Computed values

Cd2STe in R3m, no. 160, R3m ordering, 12% unlike pairs by Stillinger-Weber (force field) => E − E(R3m order, 25% unlike pairs) -0.100 meV/atom
InGaP2 in R3m, no. 160, R3m ordering, 38% unlike pairs by DFT-PBEsol => E − E(R3m order, 25% unlike pairs) 0.329 meV/atom